[r2SCAN on r2SCAN+rVV10 geometries] unsupported 4-cation-layer ZrO2 (110) slab cleaved from the tetragonal P42/nmc phase, indices for (a, b, c) = (3.6, 3.6, 5.2) Å, 2 H2O(ads) per 26 Å² on each side (remark: not checked against measurements; sensitive to the arrangement of H): magnitude of the difference between its faces' vacuum levels = 0.01 eV
[vdW-DF2] WF6 on bare NiSi(010), Miller indices referred to the Pnma cell with b as the short axis, not dissociated, surface concentration 0.89E14 cm-2 (remark: partly dissociated, with a bond stretched by over 18%; the thin slab distorts; the surface is metastable, as it has a lower form; at best metastable, as a reacted form is lower in r2SCAN+rVV10): shortest bond from adsorbate F to surface Si = 1.81 Å
[transition-state theory on r2SCAN+rVV10] AlN(0001), with NH2 on three in four of the top Al atoms and NH3 on the rest, Mo(CO)6 adsorbed, 1.00 nm² cell, gas at 10 Pa (remark: not checked against measurements; the polar slab has an unscreened field): log10 of the equilibrium fractional coverage by the intact molecule, ignoring reactions (250 °C) = -9.1
[r2SCAN+rVV10//rev-vdW-DF2] RuO(tmm) adsorbed on Ru(10-11), tmm: trimethylenemethane (remark: the same calculation in rev-vdW-DF2 missed its lab check): formation energy (against Ru(s), CH4(g), H2O(g) and H2(g)) = 2.45 eV
[r2SCAN+rVV10//rev-vdW-DF2] fragmentation Ta(HI)NI(a) → TaNI(a) + HI(a) on (10-11)-oriented ε-TaN with nitrogen termination (remark: this method puts whole depositions too far uphill): reaction energy (each species adsorbed separately) = -0.22 eV
[rev-vdW-DF2] the reaction Al(N(CH3)2)(C2H5)2* → Al(N(CH3)2)(C2H5)* + C2H5* on Al-terminated Al3Ti(110) (remark: this method missed its lab check; the saddle is mainly another motion than the bond's breaking): activation barrier from the adsorbed reactant = 0.18 eV, energy of the transition state relative to the gas-phase reactant = -1.68 eV
[DFT (r2SCAN)] substitutional Mo on the W site in amorphous W2C, arithmetic mean over sites (remark: not checked against measurements; a learned potential made the glass): substitution energy (against bulk Mo and bulk W) = -0.31 eV
[ωB97M-V/SMD//B3LYP-D4] aqueous cleavage of the Zn-O bond of Zn(OH)(H2O)2-OZn(OH)(H2O)2 (a cluster model of an oxide of In, Ga, Zn or Sn, such as IGZO or ITO) by H2O2 (keeping its O-O bond), extra explicit waters: 3, etchant: 1 M, path: new group binds to the metal first (remark: this method missed its lab check; the change with temperature is unreliable; the metal has fewer neighbors than in many solids, so may react far more easily than its film; the metal may hold too few waters; ωB97M-V's barriers on metals are below measured ones; forms with a further bridge, which can be much lower, were left out): Gibbs energy barrier at 80 °C (largest rise from the reactants or any minimum reached first) = 33.6 kJ/mol, log10 of the Eyring rate per bond in s⁻¹ (80 °C, 1 mol/L of etchant) = 7.9
[r2SCAN+rVV10] a bilayer of MoSSe (S-Mo-Se from the bottom) on WSe2 in AbA CbC stacking, sites lettered from the bottom, anions in capitals, strained to a common lattice (remark: not checked against measurements): energy relative to AbA BaB stacking = 16.74 meV per unit cell, interlayer spacing between the facing atomic planes = 3.229 Å, electrostatic potential step (vacuum above minus below) = 605.8 mV, interlayer shear mode of rigid layers = 13.1 cm-1, interlayer breathing mode of rigid layers = 26.9 cm-1, electron transfer from the lower layer to the upper = 3.87 ×10¹² cm⁻²
[LAK on r2SCAN geometries] amorphous InGaZnO4 generated with a cooling rate of 270 K/ps, O atom (bonded to 2 Ga and 1 Zn; 2.75 Å from the defect) at interstitial H (charge -1; as H on metal; nearest metals Zn at 1.6 Å, In at 1.8 Å, Ga at 2.5 Å, Zn at 3.0 Å and In at 3.2 Å) (remark: such values missed their lab check; a learned potential made the glass; usually not the lowest form at this charge): quadrupole coupling C_Q of ¹⁷O = 4.80 MHz
[rev-vdW-DF2] reaction Pt(MeCp)(CH3)* → Pt(MeCp)* + CH3* on Si-terminated PtSi(011) (axes b < a < c): Pt-C distance in the transition state (breaking bond) = 2.20 Å, magnitude of the transition state's imaginary frequency (rigid slab) = 30 cm-1, net Bader charge on the adsorbate in the transition state = -1.03 e, zero-point correction to the forward barrier = -0.04 eV
[optB86b-vdW on r2SCAN geometries] CuAl2 [I4/mcm], Zr migration by the vacancy mechanism, on Al's site, paired with a vacancy of Al, rich limits set by the pure elements or spontaneous vacancies, ignoring other compounds (remark: the same calculation in r2SCAN missed its lab check; an upper bound; diffusion in real samples may be far faster): activation energy of diffusion with equilibrium vacancies (Cu-rich) = 1.81 eV, activation energy of diffusion with equilibrium vacancies (Al-rich) = 2.05 eV